Simulation summary

Within PET-OMAD-S (machine-learned potential), Ga5Sn in Cmmm (remark: without LO-TO splitting) is found to have a top zone-centre optical mode of 136 1/cm.

A15 vanadium-gallium in Pm-3n was studied in MACE-MPA-0 (machine-learned potential), where its mean atomic volume equals 13.7 Å3/atom.

TaTi3Mo4 in Pmm2 was studied in r²SCAN, where its mean atomic volume equals 16.4 Å3/atom.

Within TASK, HfO2 (hafnium oxide) in Pnma is found to have a calculated band-gap energy of 6.08 eV. As measured, HfO2 (phase not stated) has a band gap of 5.8 eV.

FeCd3Se4 in P-42m was studied in HSE06, where its formation enthalpy equals -0.74 eV per atom.

Within HSE06, Y2C electride in R-3m (+1.6% biaxial strain in the (0001) plane) (remark: without LO-TO splitting) is found to have a top zone-centre optical mode of 382 1/cm.

InGaS3 in Cmc21 (-1.5% biaxial strain in the (010) plane) was studied in HSE06+D3 (remark: doubtful: the cell isn't fully relaxed; without LO-TO splitting), where its top zone-centre optical mode equals 407 1/cm.

shandite-type Ni3In2Se2 (pressurized to 16 GPa) was studied in LDA, where its density of states within about 0.2 eV of the Fermi energy equals 0.462 states/eV per atom.